Simulation summary

We ran DFT-PBE on hexagonal BeSiP₂ (space group P-6m2, no. 187) (remark: doubtful: it includes the strain energy of another functional's geometry) and found that its enthalpy of formation is 0.4 eV per atom. We ran DFT (LDA) on SnGeTe2 (space group P4/mmm) and found that its enthalpy of formation is -0.2 eV per atom.